Q: What does r2SCAN give for Ru3Cr (space group Pm-3m) (constrained to the CrCo3 lattice)?
A: The compression modulus is 894 GPa.

Task: estimate the r2SCAN result for SnSb3 (space group I4/mmm).
Answer: compression modulus 60 GPa